Computed values

[r²SCAN on r²SCAN+rVV10 geometries] bare Ru(0001) slab, surface Ru atom (bonded to 9 Ru, and to Cl of the adsorbate; level with the adsorbate-free surface's top heavy atom; one of 4 alike) beside intact adsorbed MoCl5, surface coverage 0.99 nm⁻²: Bader charge of Ru (ground state) = 0.06 e, Bader charge of Ru (with the core hole, counting its charge) = -0.21 e